r2SCAN+rVV10 predicts that La3GaO (Pm-3m) has a plasma frequency of 4.00 eV, a Fermi velocity vF (rms) of 5.44 ×10⁵ m/s and a product of resistivity and mean free path of 17.0 ×10⁻¹⁶ Ω m².

r2SCAN meta-GGA predicts that Ag12Al3Sn (P4/mmm, #123) has a plasma frequency of 7.23 eV, a Fermi velocity vF (rms) of 11.0 ×10⁵ m/s, a product of resistivity and mean free path of 10.8 ×10⁻¹⁶ Ω m², an ωp,min of 7.03 eV, a maximum plasma frequency of 7.33 eV and a ρλ along the most favorable axis of 10.4 ×10⁻¹⁶ Ω m².